YBO₃ (space group C2/c), temperature: 300, grain: 20 by Boltzmann equation in PET-MAD, on a structure that the potential relaxed and DFT didn't → share of the lattice thermal conductivity that is tunnelling between modes at 300 K by the Boltzmann equation in a learned potential 7 %, share of the heat-carrying phonons' scattering that is by four-phonon collisions at 300 K by the Boltzmann equation in a learned potential 3 %, free path beyond which half of the heat is carried at 300 K by the Boltzmann equation in a learned potential 51.5 nm, mean lattice thermal conductivity in grains of 20 nm at 300 K by the Boltzmann equation in a learned potential 2.38 W/(m K)
ordered K₀.₅Li₂.₅Sb (space group R-3m) by r2SCAN → static dielectric constant 18
Ta₂Ge (space group I4/mcm) by r²SCAN+rVV10 → formation energy -0.4 eV per atom
In2AlAsTe3 (space group Pm) by HSE06 → formation energy -0.4 eV per atom
AgTeS (space group P2₁3) by anisotropic Eliashberg theory in PBEsol → superconducting temperature by anisotropic Eliashberg theory 5.5 K
Ba₂ZnAs₂ (space group Ibam) by an independent-particle absorption spectrum (r²SCAN+rVV10, shifted to HSE06's gap) → electronic permittivity by independent particles 9.16, spread of the onset of absorption between polarisations 0.13 eV, calculated height of the onset of absorption above the band gap 0.23 eV
ReNCl₄ (space group I4) by HSE06 → calculated band gap 1.9 eV
Ra3Al2Ge2 (space group Immm) by r2SCAN → magnetic moment 0.0 μB per atom